the gas-phase dissociative ionization e⁻ + MoO2Cl(NMe2) → MoO2Cl + NMe2⁺ (rearranged) + 2 e⁻ by CCSD(T)//ωB97X-D3(BJ) (remark: not checked against measurements; some of this molecule's thresholds have a large triples correction) => thermodynamic threshold (T = 0 K) 9.50 eV
dissociative electron attachment channel of gaseous V(tBu)Cl₃ that releases the tert-butyl anion and leaves neutral VCl₃ by ωB97M-V//ωB97X-D3(BJ) (remark: not checked against measurements) => thermodynamic threshold (T = 0 K) 1.70 eV
gas-phase dissociative ionization e⁻ + LaH(OEt)2 → LaH(OEt)⁺ + OEt + 2 e⁻ by CCSD(T)//ωB97X-D3(BJ) (remark: not checked against measurements; a structure keeps a stray imaginary mode) => thermodynamic threshold (T = 0 K) 9.92 eV
production of OAc⁻ plus Sc(OAc)₂ by dissociative attachment of a free electron to vapor-phase Sc(OAc)₃ by B2GP-PLYP-D3(BJ)//ωB97X-D3(BJ) (remark: not checked against measurements) => thermodynamic threshold (T = 0 K) 2.73 eV
the gas-phase dissociative electron attachment e⁻ + GaH(NMe2)2 → Ga(NMe2)2 + H⁻ by CCSD(T)//ωB97X-D3(BJ) (remark: not checked against measurements) => thermodynamic threshold (T = 0 K) 2.80 eV
gas-phase dissociative electron attachment e⁻ + SnCl3(OEt) → SnCl2(OEt) + Cl⁻ by CCSD(T)//ωB97X-D3(BJ) (remark: not checked against measurements) => thermodynamic threshold (T = 0 K) 0.11 eV
gas-phase dissociative electron attachment e⁻ + ZrH(NHMe)3 → ZrH(NHMe)2 + NHMe⁻ by CCSD(T)//ωB97X-D3(BJ) (remark: not checked against measurements) => thermodynamic threshold (T = 0 K) 3.77 eV
the gas-phase ion-pair formation e⁻ + Y(OH)(OEt)2 → Y(OH)(OEt)⁺ + OEt⁻ + e⁻ by CCSD(T)//ωB97X-D3(BJ) (remark: not checked against measurements) => thermodynamic threshold (T = 0 K) 8.74 eV
O⁻ + OsO₂F₂⁺ ion-pair channel of gas-phase OsO₃F₂ under electron impact by CCSD(T)//ωB97X-D3(BJ) (remark: not checked against measurements; some of this molecule's thresholds have a large triples correction) => thermodynamic threshold (T = 0 K) 12.70 eV
gas-phase dissociative ionization e⁻ + SiBr(NMe2)3 → SiBr(NMe2)2 + NMe2⁺ (rearranged) + 2 e⁻ by r2SCAN-D4//ωB97X-D3(BJ) (remark: not checked against measurements) => thermodynamic threshold (T = 0 K) 9.75 eV
the gas-phase dissociative electron attachment e⁻ + WCl5(py) → WCl4(py)⁻ + Cl, py: pyridine by r2SCAN-D4//ωB97X-D3(BJ) (remark: not checked against measurements) => thermodynamic threshold (T = 0 K) 0.98 eV
gas-phase dissociative ionization e⁻ + Fe(CO)4(PMe3) → Fe(CO)4⁺ + PMe3 + 2 e⁻ by ωB97M-V//ωB97X-D3(BJ) (remark: not checked against measurements; far from the other functionals; the double hybrid and the other functionals disagree; a ground state's spin is unsure) => thermodynamic threshold (T = 0 K) 8.82 eV